First-principles data

## α-cristobalite SiO2(101) with 4.9 single silanols per nm², band of the Hf-O stretch of OH bonded to Hf (mixed with the bend of OH bonded to Hf; the 2nd highest in wavenumber of 3 such; one mode per cell) at the reacting site before the step Hf-O-H* + InMe3 → Hf-O-InMe2* + CH4 (earlier: HfCl4 binds at O-H and loses Cl as HCl, then H2O replaces the grafted group's Cl with OH, releasing HCl (three times)), 1.6 nm² cell
DFT (PBEsol) results
remark: such values missed their lab check in r2SCAN+rVV10; less sure, as it couples to atoms that were held
harmonic wavenumber: 617 cm-1

## a shorted capacitor of polar (Pca21) ZrO2 (001) between Ti-ended TiN(111) electrodes, 8 cation planes thick, rock-salt TiN strained to fit the film, abrupt single-domain model, polarization counted from cubic fluorite, with 1/2 O added and 1/2 H added for each outermost cation at its top interface, polarized toward the top interface
LDA on r²SCAN+rVV10 geometries results
remark: not checked against measurements; a band edge is near the Fermi level in r2SCAN+rVV10, so carriers may spill into the film in the reference capacitor; electrons in the film probably pin an interface's barrier in the reference capacitor
shift of the top interface's electron barrier from the stoichiometric interface's: 0.32 eV

## amorphous In-Ga-Zn-O (In:Ga:Zn = 1:1:2), O atom (bonded to 2 In and 2 Zn; 2.75 Å from the defect) at an O vacancy (charge +2; the missing O was bonded to 4 In; nearest metals In at 2.3 Å, In at 2.4 Å, In at 2.4 Å, Zn at 2.8 Å and In at 3.3 Å)
HSE06 on r²SCAN geometries results
remark: such values missed their lab check; a learned potential made the glass; includes a lasting rearrangement of the glass
quadrupole coupling C_Q of ¹⁷O: 2.90 MHz

## Zn at the symmetric (11-24)[1-100] tilt GB in Ru (hcp), substituting for Ru, 3.1 solute atoms per nm²
LAK + Landauer transport results
remark: the same calculation in r2SCAN missed its lab check on pure metals' clean boundaries; may not be converged
specific resistance added to the clean boundary's: -0.055 fΩ m²
specific resistance: 0.694 fΩ m²
mean electron reflection probability: 55.1 %
Landauer conductance per area: 0.7939 ×10¹⁵ S/m²

## Ir(hfac)(CO)2 adsorbed on Ir(211) precovered with 7.7 NH per nm², 1.82 nm² cell, hfac: hexafluoroacetylacetonate
optB88-vdW//rev-vdW-DF2 results
remark: the same calculation in rev-vdW-DF2 missed its lab check on clean surfaces; an adsorbed state may be short-lived; it may split as it lands; it binds differently on the clean surface
change in adsorption energy from the clean surface (positive if weaker): 2.37 eV

## HfO2 [Pca21], C on O's site next to Ta on Hf's site, charge 0, spin 1/2, on the O site with 3 Hf at a mean 2.10 Å, about C1 symmetry, nucleus: O with 4 Hf at 2.13 to 2.25 Å, 2.83 Å from the atom with the most spin
HSE06 hybrid DFT results
remark: this charge is never the stable one; the electron may be partly the host's own
isotropic ¹⁷O hyperfine coupling a: -10.9 MHz
axial ¹⁷O hyperfine coupling b (A∥ = a + 2b): -3.49 MHz
quadrupole coupling eQVzz/h of ¹⁷O: -1.29 MHz
field-gradient asymmetry η: 0.58
net spin on the atom (in its Voronoi cell): 0.025 electrons
net s spin on the atom (in its PAW sphere): 0.001 electrons

## reaction Hf(N(CH3)2)3(Cp)* → Hf(cyclo[CCHCHCHCH])(N(CH3)2)3* + H* on Si-terminated HfSi(210) (axes b < c < a)
optB88-vdW//rev-vdW-DF2 results
remark: the same calculation in rev-vdW-DF2 missed its lab check
activation barrier from the adsorbed reactant: 0.81 eV
energy of the transition state relative to the gas-phase reactant: -0.95 eV

## alpha-Al2O3, C–F defect pair (C_O–F_O), charge +1, spin 1, about C1 symmetry, nucleus: O with 4 Al at 1.86 to 2.09 Å, 2.56 Å from the atom with the most spin
PBEsol on HSE06 geometries results
remark: the ground state is unsure
isotropic ¹⁷O hyperfine coupling a: -16.1 MHz
axial ¹⁷O hyperfine coupling b (A∥ = a + 2b): -6.16 MHz
quadrupole coupling eQVzz/h of ¹⁷O: 2.49 MHz
net spin on the atom (in its Voronoi cell): 0.078 electrons

## Si(001)–HfO2 interface, Si atom (bonded to 3 Si at 2.33 to 2.47 Å; 3.8 Å from the defect's centre; 4.3 Å into the Si from the interface) at a Si vacancy (charge 0; 4.6 Å into the Si from the interface) in a stack
r²SCAN ΔSCF on HSE06 geometries results
remark: atoms' shifts narrowly missed their lab check; one small model of the interface; atoms move off their sites; the defect has rebonded away from its first site; the frozen core made Si's shifts 12% too large in test molecules
core-level Si 2p binding-energy shift (relative to the mean line inside the Si without the defect): 0.32 eV

## (0001)-oriented β-Si3N4 with 6.0 NH2 and 6.0 NH surface species per nm², band of the antisymmetric N-H stretch of NH2 bonded to Hf (3 modes per cell) at the reacting site after the step N-HfCl(NH2)2* + NH3 → N-Hf(NH2)3* + HCl (earlier: HfCl4 binds at N-H and loses Cl as HCl, then NH3 replaces the grafted group's Cl with NH2, releasing HCl (twice)), 1.5 nm² cell
DFT (PBEsol) results
remark: such values missed their lab check in r2SCAN+rVV10; the product may have lower forms
harmonic wavenumber (intensity-weighted mean): 3489 cm-1

## cubic Y2O3 [Ia-3], N on O's site next to a vacancy of Y, charge 0, spin 1, on the Y site with 6 O at a mean 2.28 Å, about C1 symmetry, nucleus: Y with 6 O at 2.18 to 2.63 Å, 3.42 Å from the atom with the most spin, mean of 2 alike
PBEsol on HSE06 geometries results
net spin on the atom (in its Voronoi cell): 0.011 electrons

## MgAl2O4 spinel, Ce-on-Al substitution
DD-RSH-CAM results
remark: less sure for a partly filled d or f shell; a charge may not be stable; the host's gap may be too wide; not checked against measurements
transition level above valence band (-1/-2): 9.03 eV
transition level below conduction band (-1/-2): 0.21 eV

## hydrogen interfacial diffusion at the coincidence-lattice interface of Mo(110) against Ru(0001), matched at 15:16 surface cells, rotated by 24.7°, Ru strained by 3% and 0.9%
DFT (PBEsol) results
remark: the same calculation in r2SCAN missed its lab check; an idealized interface
energy of the substitutional H above the most stable state of H there: 1.52 eV
energy of the interstitial H above the most stable state of H there: 0.00 eV

## clean GaN(10-10) surface, ordered monolayer of the alcohol C8H18O (R-OH → RO* + H*, R = octyl, H* on a surface anion), 4.06 molecules per nm², 2 per cell
rev-vdW-DF2 results
remark: not checked against measurements
reaction energy per molecule (from the uncoated surface and the gas, negative if favourable): -3.01 eV
reaction energy per area (from the uncoated surface and the gas, negative if favourable): -12.2 eV/nm²

## oxygen atom transfer between RuH2(PF3)3 and N2O to give RuH2(O)(PF3)3 and N2 in the gas phase
PW6B95-D3(BJ)//ωB97X-D3(BJ) results
remark: the same calculation in ωB97M-V missed its lab check on activation energies; a far lower saddle may exist
activation enthalpy at 298 K (from separated reactants, singlet path): 133.7 kJ/mol

## ZnO, Ag–Sn defect pair (Ag_Zn–Sn_Zn), charge +2, spin 1/2, about C1 symmetry, nucleus: O with 3 Zn at 1.98 Å and 1 Ag at 2.15 Å, 2.15 Å from the atom with the most spin
DD-PBE0 on HSE06 geometries results
isotropic ¹⁷O hyperfine coupling a: -45.2 MHz
axial ¹⁷O hyperfine coupling b (A∥ = a + 2b): -37.3 MHz
quadrupole coupling eQVzz/h of ¹⁷O: -4.00 MHz
net spin on the atom (in its Voronoi cell): 0.223 electrons

## diffusion of tantalum atoms along the Σ9 coincidence-site-lattice symmetric tilt boundary (221)[1-10] in fcc rhodium
RPBE results
remark: the same calculation in r2SCAN missed its lab check
migration barrier of the pair of substitutional Ta and a vacancy on Rh sites (along [1-10]): 1.16 eV
migration barrier of the pair of substitutional Ta and a vacancy on Rh sites (along [11-4]): 1.19 eV
migration barrier of the Ta interstitial or interstitialcy (along [1-10]): 1.00 eV
migration barrier of the Ta interstitial or interstitialcy (along [11-4]): 1.40 eV

## gaseous Ga(OiPr), name: isopropoxogallium
binary-encounter-Bethe (BEB) theory on G0W0 levels//ωB97X-D3(BJ) results
remark: not checked against measurements
electron energy at the peak of the ionization cross section: 77 eV

## aqueous oxidation of the Si-H bond of Si-H on the dimer of a nine-atom cage cut from Si(100) and capped with H (a cluster model of silicon) by H2O2 with F⁻, 3 further explicit waters, etchant at 1 mol/L, its parts already together, multistep oxidation
r²SCAN-D4/SMD//B3LYP-D4 results
remark: this method missed its lab check
Gibbs energy of the reactant complex relative to the separated reactants (25 °C): 21.9 kJ/mol
Gibbs energy of the first transition state relative to the separated reactants (Si-O forms and 2 H transfers, 25 °C): 73.4 kJ/mol
Gibbs energy of the intermediate relative to the separated reactants (adduct, 25 °C): 62.7 kJ/mol
Gibbs energy of the second transition state relative to the separated reactants (H-O forms, Si-H breaks, O-O breaks and H transfer, 25 °C): 79.6 kJ/mol
Gibbs energy of the product complex relative to the separated reactants (25 °C): -383.1 kJ/mol

## S-covered W(110) at a coverage of 14.2 S atoms/nm², starting from the clean surface, removal of one surface atom as WS3(g), 0.85 nm² cell
r²SCAN+rVV10 results
remark: not checked against measurements; a rebuilt layer, which a real surface needn't reach; an upper bound
removal energy (at the easiest site found, with any ligands taken from the surface): 2.46 eV

## Cl2 adsorbed on fluorinated anatase TiO2(101), with 5.2 terminal F and 5.2 bridging F per nm², coverage 0.86 per nm², intact
r²SCAN+rVV10 results
remark: not checked against measurements
adsorption energy (negative if bound): -0.26 eV

## intermediate 2 for F⁻-mediated cleavage of the Si–N bond of SiF3–N(SiH3)2, a cluster model of silicon nitride, in water, 4 further explicit waters, etchant at 1 mol/L, associative path; at this point: adduct
ωB97M-V/SMD//B3LYP-D4 results
Si-N Wiberg bond order (bond to the leaving group): 0.59
intrinsic atomic orbital charge on the central Si: 1.93 e
intrinsic atomic orbital charge on the leaving N: -1.33 e
Si-O Wiberg bond order (new bond): 0.39

## a-Ga-Zn-O (cation ratio Ga:Zn = 1:1), Ga atom (bonded to 4 O at 1.83 to 1.88 Å) (the 3rd highest in coupling of 3 such), defect-free, quenched sample 6
LAK on r²SCAN geometries results
remark: such values missed their lab check; a learned potential made the glass
quadrupole coupling C_Q of ⁷¹Ga: -17.3 MHz

## a-In-Zn-O (cation ratio In:Zn = 5:1), Zn atom (bonded to 4 O; 3.46 Å from the defect) at interstitial H (charge -1; as H on metal; nearest metals In at 1.8 Å, In at 1.9 Å, Zn at 2.2 Å, Zn at 3.5 Å and In at 3.5 Å)
HSE06 on r²SCAN geometries results
remark: such values missed their lab check; a learned potential made the glass; usually not the lowest form at this charge
quadrupole coupling C_Q of ⁶⁷Zn: -17.4 MHz